DFT results

SrMgS2 [R-3m] was studied in r2SCAN+rVV10, where its minimum CB to CB+1 separation ΔE_min around the CBM equals 1.69 eV, its effective electron mass mn* in the direction of lowest mass equals 0.44 m₀, its effective electron mass mn* in the direction of largest mass equals 0.45 m₀, its absolute CBM offset between spin channels equals 0.00 eV, its vertical energy gap from the conduction band edge to the next band up equals 1.71 eV and its closest approach in energy of the top valence band to the next lower band around the VBM equals 0.15 eV.
2H-SiC [P63mc] was studied in DFT (r2SCAN) (remark: or more), where its minimum CB to CB+1 separation ΔE_min around the CBM equals 5.00 eV and its vertical energy gap from the conduction band edge to the next band up equals 5.00 eV.
As2S3 [I2_13] was studied in r2SCAN+rVV10, where its minimum CB to CB+1 separation ΔE_min around the CBM equals 0.00 eV, its effective electron mass mn* in the direction of lowest mass equals 1.40 m₀, its effective electron mass mn* in the direction of largest mass equals 1.40 m₀, its absolute CBM offset between spin channels equals 0.00 eV, its vertical energy gap from the conduction band edge to the next band up equals 0.15 eV and its closest approach in energy of the top valence band to the next lower band around the VBM equals 0.00 eV.